DFT results

W diffusion along the Σ5 (210)[001] symmetric tilt grain boundary in fcc Rh was studied in DFT-r2SCAN (remark: this method missed its lab check), where its activation energy for diffusion along [001] (including any defect formation energy) equals 2.21 eV, its activation energy for diffusion along [1-20] (including any defect formation energy) equals 2.65 eV, its activation energy in the easiest direction minus the bulk value equals -1.96 eV and its effective boundary activation energy with segregation, Qgb + E_seg, minus the bulk activation energy (lowest-Q direction) equals -2.02 eV.